Simulation summary

Within r²SCAN+rVV10, an M-phase (P21/c) Hf₀.₅Zr₀.₅O₂ (011) film with 8 layers of metal ions and vacuum on both sides (alternating Hf and Zr planes, -3% biaxial strain, clean surfaces) (remark: not checked against measurements) is found to have an effective coordination number in cation layer 7 (counted from the face with the higher vacuum level) of 6.1 and an effective coordination number in cation layer 8 (counted from the face with the higher vacuum level) of 5.0.
Within r²SCAN+rVV10, a free-standing (011) slab of polar orthorhombic (Pca21) HfO₂ with 12 cation layers (uncapped clean surfaces, c-axis polar) (remark: not checked against measurements; it may have no barrier to the lower form; only metastable) is found to have an effective coordination number in cation layer 7 (counted from the polarization's positive face) of 6.5, an effective coordination number in cation layer 8 (counted from the polarization's positive face) of 6.6, an effective coordination number in cation layer 9 (counted from the polarization's positive face) of 6.4, an effective coordination number in cation layer 10 (counted from the polarization's positive face) of 6.6, an effective coordination number in cation layer 11 (counted from the polarization's positive face) of 6.3 and an effective coordination number in cation layer 12 (counted from the polarization's positive face) of 5.3.